Compound, Symmetry, Functional, Formation energy [eV per atom]
trigonal MoCrGaC, P-3m1, PET-OMat-S (machine-learned potential), -0.15
tetragonal Sc5Sb4S, I4/m, DFT-r2SCAN, -1.30
Mo3Cu, Pm-3n, PET-OMAD-S (machine-learned potential), 0.13
orthorhombic Mo5CoPd3Pt, Pmm2, DFT-PBEsol, -0.05